Simulation summary

According to DD-PBE0 on HSE06 geometries, the (B_{Si} + Au_{Si}) complex in Si-I (charge 0, spin 1, about C1 symmetry, nucleus: Si with 4 Si at 2.35 to 2.36 Å, 6.81 Å from the atom with the most spin) (remark: the ground state is unsure) has a Voronoi spin population of the atom of 0.030 electrons.